Relaxed structures from a DFT study of anatase TiO2 with 1 La for Ti and 1 Sb for Ti in 16 formula units; lowest arrangement found, stress-free

They can include metastable forms, forms that only their symmetry keeps from distorting, and reference structures, such as a clean host or a free molecule. Many lattices were held, and may come from another functional. Learned potentials proposed many of the starting structures, and made any amorphous part.

A crystal, started in the anatase structure (1 La, 32 O, 1 Sb and 14 Ti atoms), loosely relaxed in PBEsol with the lattice free:
48
Lattice="7.5673 -0.0004 -0.0186 -0.0006 7.5849 0.022 -0.0245 0.0236 10.0678" pbc="T T T"
Ti 7.536 3.821 0.118
O 7.551 1.88 0.526
O 7.553 5.736 0.51
O 3.793 1.667 0.71
O 3.793 6.049 0.735
O 7.546 3.812 2.045
O 0.011 0.004 2.053
O 3.794 3.857 2.31
Ti 0.002 1.87 2.507
Ti 0.001 5.725 2.588
O 3.767 0.019 2.74
Sb 3.784 1.951 2.69
Ti 3.781 5.837 2.74
O 1.837 1.938 3.033
O 5.731 1.913 3.033
O 1.858 5.682 3.045
O 5.708 5.706 3.038
O 0.008 1.854 4.585
O 0.004 5.714 4.594
O 3.785 1.94 4.677
O 3.785 5.669 4.684
Ti 1.896 5.663 5.038
Ti 5.71 5.678 5.019
Ti 1.849 1.864 5.114
Ti 5.756 1.861 5.094
O 1.875 3.79 5.377
O 5.669 3.791 5.371
O 1.876 7.571 5.496
O 5.706 7.573 5.477
O 5.642 1.848 7.007
O 1.874 1.853 7.025
O 1.87 5.709 7.04
O 5.642 5.716 7.02
Ti 1.66 3.791 7.346
Ti 5.566 3.795 7.328
O 7.51 3.762 7.301
Ti 1.829 7.546 7.497
Ti 5.688 7.551 7.49
O 3.772 3.776 7.689
O 3.759 7.549 7.997
O 7.544 7.56 7.985
O 1.534 3.813 9.333
O 5.929 3.819 9.282
O 1.841 0.057 9.519
O 5.682 0.058 9.502
Ti 3.761 0.049 9.883
La 3.731 3.929 9.993
Ti -0.025 7.606 10.076

A crystal, started in the anatase structure (1 La, 32 O, 1 Sb and 14 Ti atoms), loosely relaxed in PBEsol with the lattice free:
48
Lattice="7.5922 0.0036 -0.0117 0.0035 7.565 0.0211 -0.0145 0.0229 9.9935" pbc="T T T"
O 0.041 5.699 0.404
O 0.024 1.899 0.477
O 3.838 1.734 0.728
O 3.836 6.194 0.784
O 0.037 0.008 1.966
O 0.025 3.833 1.954
O 3.836 3.928 2.333
Ti 0.036 1.961 2.411
Ti 0.039 5.729 2.52
Sb 3.83 2.024 2.696
Ti 3.834 5.905 2.774
O 3.825 0.098 2.863
O 1.87 1.989 2.994
O 5.79 1.98 2.994
O 1.898 5.714 3.022
O 5.77 5.723 3.014
O 0.042 1.85 4.527
O 0.042 5.776 4.544
O 3.827 2.076 4.681
O 3.832 5.636 4.691
Ti 5.832 1.911 5.046
Ti 1.922 5.701 5.005
Ti 5.782 5.703 4.992
Ti 1.863 1.911 5.063
O 1.937 0.034 5.426
O 5.728 0.035 5.411
O 1.785 3.828 5.392
O 5.857 3.826 5.378
O 1.851 1.91 6.979
O 5.783 1.906 6.965
O 1.956 5.735 7.016
O 5.694 5.739 6.997
Ti 5.637 3.806 7.336
Ti 1.776 3.822 7.357
Ti 1.884 7.572 7.449
Ti 5.752 7.567 7.435
O 3.826 3.838 7.615
O 0.01 3.982 7.718
O 3.819 0.072 7.878
O 0.026 7.558 7.909
O 1.743 3.62 9.306
O 5.873 3.643 9.273
O 1.898 0.1 9.429
O 5.741 0.095 9.42
Ti 3.821 0.164 9.789
Ti 0.021 0.032 9.944
Ti 0.012 3.84 9.891
La 3.808 4.069 9.988

A crystal, started in the anatase structure (LaTi14SbO32), loosely relaxed in PBEsol with the lattice free:
{"group": "C2", "cell": {"a": 10.746, "b": 10.745, "c": 10.023, "beta": 90.46}, "sites": [["La", "2b", 0, 0.9974, 0.5], ["O", "4c", 0.0004, 0.0012, 0.2656], ["O", "4c", 0.001, 0.5005, 0.7045], ["O", "4c", 0.0021, 0.7492, 0.1978], ["O", "4c", 0.0042, 0.2515, 0.803], ["O", "4c", 0.1227, 0.3795, 0.9571], ["O", "4c", 0.1238, 0.6259, 0.0434], ["O", "4c", 0.1239, 0.1261, 0.033], ["O", "4c", 0.1247, 0.3742, 0.554], ["O", "4c", 0.1255, 0.8766, 0.9678], ["O", "4c", 0.126, 0.6249, 0.447], ["O", "4c", 0.1421, 0.1438, 0.4232], ["O", "4c", 0.1468, 0.8552, 0.5729], ["O", "4c", 0.2473, 0.5022, 0.1976], ["O", "4c", 0.2482, 0.2472, 0.228], ["O", "4c", 0.2495, 0.9959, 0.1971], ["O", "4c", 0.2496, 0.2489, 0.7045], ["Sb", "2b", 0, 0.5004, 0.5], ["Ti", "2a", 0, 0.2542, 0], ["Ti", "2a", 0, 0.7562, 0], ["Ti", "4c", 0.117, 0.1183, 0.2296], ["Ti", "4c", 0.1251, 0.6262, 0.237], ["Ti", "4c", 0.127, 0.3743, 0.7625], ["Ti", "4c", 0.1397, 0.8611, 0.7705], ["Ti", "4c", 0.2483, 0.2489, 0.5094], ["Ti", "4c", 0.2489, 0.0042, 0.9993]]}

A crystal, started in the anatase structure (1 La, 32 O, 1 Sb and 14 Ti atoms), loosely relaxed in PBEsol with the lattice free:
48
Lattice="7.6132 0.0049 0.0089 0.0048 7.5814 0.0414 0.0108 0.0539 9.9611" pbc="T T T"
La 3.819 7.524 0.12
O 0.014 1.962 0.461
O 7.616 5.744 0.466
O 3.808 2.195 0.793
O 3.813 5.298 0.768
O 0.008 0.073 1.942
O 7.616 3.809 1.997
O 3.809 0.025 2.375
Sb 7.618 5.732 2.51
Ti 0.005 1.932 2.552
Ti 3.811 1.792 2.728
Ti 3.811 5.45 2.72
O 3.814 3.754 2.857
O 1.866 1.896 3.015
O 5.756 1.894 3.021
O 1.907 5.745 3.013
O 5.715 5.751 3.021
O 7.616 2.034 4.538
O 7.617 5.707 4.536
O 3.813 1.845 4.697
O 3.811 5.809 4.698
Ti 1.878 1.985 4.977
Ti 5.713 1.985 4.985
Ti 1.923 5.773 5.064
Ti 5.678 5.772 5.07
O 1.805 0.064 5.364
O 5.833 0.065 5.374
O 1.918 3.851 5.419
O 5.701 3.854 5.427
O 1.855 1.971 6.963
O 5.798 1.97 6.971
O 1.93 5.715 6.996
O 5.711 5.718 7.007
Ti 2.003 0.081 7.325
Ti 5.835 0.074 7.335
Ti 1.904 3.832 7.414
Ti 5.747 3.831 7.422
O 3.821 7.594 7.645
O 0.021 7.458 7.771
O 3.823 3.776 7.868
O 0.016 3.853 7.88
O 1.767 0.312 9.24
O 5.885 0.338 9.266
O 1.9 3.855 9.413
O 5.744 3.851 9.418
Ti 0.017 0.136 9.789
Ti 3.822 3.785 9.809
Ti 0.017 3.801 9.87

A crystal, started in the anatase structure (1 La, 32 O, 1 Sb and 14 Ti atoms), loosely relaxed in PBEsol with the lattice free:
48
Lattice="7.6259 -0.0047 0.0093 -0.0047 7.5627 -0.0298 0.0112 -0.0394 9.9736" pbc="T T T"
La 3.819 0.095 0.055
O 7.615 1.856 0.363
O 0.003 5.611 0.433
O 3.804 2.298 0.736
O 3.802 5.396 0.742
O 7.626 0.017 1.946
O 7.614 3.697 1.962
O 3.807 -0.001 2.358
Sb 7.618 5.646 2.448
Ti 7.616 1.863 2.579
Ti 3.803 5.779 2.646
Ti 3.803 2.117 2.718
O 3.808 3.82 2.821
O 1.867 1.867 3
O 5.74 1.861 3.007
O 1.89 5.666 2.966
O 5.719 5.67 2.972
O 7.615 1.883 4.521
O 7.616 5.559 4.474
O 3.804 5.734 4.645
O 3.805 1.778 4.678
Ti 1.882 1.821 4.962
Ti 5.688 1.822 4.969
Ti 1.907 5.596 5.002
Ti 5.683 5.596 5.007
O 1.8 7.519 5.332
O 5.827 7.517 5.342
O 1.905 3.729 5.385
O 5.699 3.728 5.394
O 1.834 5.611 6.925
O 5.806 5.611 6.931
O 1.937 1.879 6.969
O 5.692 1.874 6.982
Ti 2.002 7.521 7.295
Ti 5.844 7.526 7.305
Ti 1.896 3.717 7.389
Ti 5.742 3.718 7.397
O 3.816 -0.017 7.602
O 0.012 0.148 7.711
O 3.816 3.815 7.837
O 7.629 3.709 7.86
O 1.756 7.301 9.212
O 5.893 7.274 9.237
O 1.893 3.729 9.381
O 5.739 3.733 9.387
Ti 0.014 -0.015 9.78
Ti 7.631 3.654 9.84
Ti 3.815 3.803 9.775

A crystal, started in the anatase structure (1 La, 32 O, 1 Sb and 14 Ti atoms), relaxed in PBEsol with the lattice free:
48
Lattice="7.6174 0.004 0.0084 0.0039 7.5611 0.0277 0.0101 0.0358 9.9864" pbc="T T T"
O 0.141 1.918 0.389
O 3.694 1.92 0.39
O 0.01 5.7 0.443
O 3.807 5.702 0.443
O 0.067 3.818 1.982
O 3.783 3.823 1.984
O 3.849 7.561 2.018
O 7.609 7.565 2.029
Ti 0.101 1.924 2.363
Ti 3.911 1.93 2.363
Ti 3.846 5.702 2.386
Ti 7.616 5.702 2.392
O 5.729 1.875 2.647
O 1.919 1.749 2.773
O 5.731 5.638 2.93
O 1.921 5.708 2.938
O 3.682 2.142 4.274
O 0.167 2.166 4.291
O 3.836 5.705 4.451
O 7.623 5.698 4.458
Ti 1.922 1.947 4.803
Ti 5.729 5.631 4.895
Sb 1.921 5.722 4.975
La 5.732 1.832 5.099
O 1.912 0.098 5.405
O 1.933 3.809 5.493
O 5.725 4.088 5.82
O 5.731 7.182 5.809
O 1.922 1.924 6.992
O 1.92 5.739 6.996
O 5.728 1.912 7.4
Ti 1.916 0.092 7.572
Ti 1.921 3.752 7.551
Ti 5.728 3.692 7.755
Ti 5.728 7.357 7.785
O 5.729 5.648 7.887
O 0.045 0.048 8.013
O 3.788 0.051 8.015
O 0.059 3.775 8.019
O 3.782 3.778 8.023
O 1.918 3.912 9.542
O 1.919 7.584 9.56
O 5.727 0.131 9.707
O 5.732 3.733 9.713
Ti 3.796 0.097 9.981
Ti 7.623 0.097 9.986
Ti 0.024 3.847 9.982
Ti 3.783 3.85 9.985

A crystal, started in the anatase structure (1 La, 32 O, 1 Sb and 14 Ti atoms), relaxed in r2SCAN+rVV10 with the lattice free:
48
Lattice="7.6194 0.0041 0.0084 0.004 7.5697 0.0192 0.01 0.0247 9.9655" pbc="T T T"
O 0.148 1.926 0.38
O 3.687 1.928 0.383
O 3.816 5.715 0.435
O 7.618 5.717 0.443
O 3.851 0.007 1.996
O 7.606 0.012 2.007
O 0.084 3.832 1.974
O 3.768 3.836 1.978
Ti 0.106 1.943 2.354
Ti 3.91 1.949 2.355
Ti 3.845 5.72 2.377
Ti 7.621 5.72 2.383
O 5.732 1.903 2.621
O 1.923 1.761 2.756
O 5.734 5.641 2.912
O 1.922 5.729 2.927
O 3.685 2.138 4.271
O 0.172 2.17 4.284
O 0.013 5.683 4.447
O 3.831 5.698 4.449
Ti 1.926 1.943 4.796
Ti 5.731 5.603 4.876
Sb 1.922 5.721 4.956
La 5.74 1.787 5.086
O 1.911 0.081 5.372
O 1.937 3.816 5.463
O 5.725 4.063 5.798
O 5.734 7.148 5.799
O 1.921 1.916 6.97
O 1.919 5.739 6.969
O 5.728 1.892 7.399
Ti 1.92 3.75 7.522
Ti 1.915 0.079 7.553
Ti 5.727 3.671 7.731
Ti 5.727 7.335 7.766
O 5.728 5.631 7.887
O 0.043 0.033 7.992
O 3.787 0.035 7.994
O 0.058 3.767 7.99
O 3.781 3.769 7.995
O 1.917 3.922 9.514
O 1.918 7.581 9.534
O 5.727 0.128 9.693
O 5.732 3.715 9.694
Ti 3.796 0.095 9.963
Ti 7.623 0.095 9.968
Ti 0.023 3.849 9.955
Ti 3.781 3.853 9.959

A crystal, started in the anatase structure (LaTi14SbO32), relaxed in LDA with the lattice free:
{"group": "Pm", "cell": {"a": 7.5, "b": 7.539, "c": 9.913, "beta": 90.44}, "sites": [["La", "1b", 0.763, 0.5, 0.5091], ["O", "1a", 0.0024, 0, 0.9544], ["O", "1a", 0.2439, 0, 0.6984], ["O", "1a", 0.2462, 0, 0.2914], ["O", "1a", 0.4851, 0, 0.9535], ["O", "1a", 0.4977, 0, 0.5488], ["O", "1a", 0.7486, 0, 0.6978], ["O", "1a", 0.775, 0, 0.2786], ["O", "1a", 0.9891, 0, 0.5409], ["O", "1b", 0.0555, 0.5, 0.5794], ["O", "1b", 0.2577, 0.5, 0.2902], ["O", "1b", 0.2588, 0.5, 0.7881], ["O", "1b", 0.4644, 0.5, 0.5809], ["O", "1b", 0.5128, 0.5, 0.9711], ["O", "1b", 0.7536, 0.5, 0.74], ["O", "1b", 0.7553, 0.5, 0.2639], ["O", "1b", 0.9868, 0.5, 0.9716], ["O", "2c", 0.001, 0.254, 0.1994], ["O", "2c", 0.2463, 0.2501, 0.0416], ["O", "2c", 0.2481, 0.2516, 0.4431], ["O", "2c", 0.496, 0.2427, 0.1968], ["O", "2c", 0.5058, 0.2445, 0.8012], ["O", "2c", 0.7098, 0.2311, 0.4278], ["O", "2c", 0.7463, 0.2312, 0.0385], ["O", "2c", 0.997, 0.2457, 0.8021], ["Sb", "1a", 0.2449, 0, 0.4957], ["Ti", "1a", 0.5065, 0, 0.7538], ["Ti", "1a", 0.7434, 0, 0.4802], ["Ti", "1a", 0.9912, 0, 0.7572], ["Ti", "1b", 0.0307, 0.5, 0.7765], ["Ti", "1b", 0.2599, 0.5, 0.4872], ["Ti", "1b", 0.5165, 0.5, 0.7744], ["Ti", "2c", 0.2475, 0.2526, 0.2362], ["Ti", "2c", 0.496, 0.2466, 0.9981], ["Ti", "2c", 0.7463, 0.2499, 0.2362], ["Ti", "2c", 0.9924, 0.2485, 0.9994]]}
